Calculated properties

formula	symmetry	theory	lowest Γ-point phonon frequency excluding acoustic modes (imaginary reported as negative) [1/cm]
titanium molybdenum nitride TiMoN	P4/nmm	SG4	138.1
MgHfNiZn	F-43m	DFT-LDA	121.6